First-principles data

Formula & Symmetry & Case & Theory & Cell volume per atom [Å3/atom] \\
\hline
monoclinic Mg$_2$Zn$_4$Se$_5$Te & Cm, monoclinic & under biaxial strain of +2% in the (100) plane & PET-OMAD-S (machine-learned potential) & 25 \\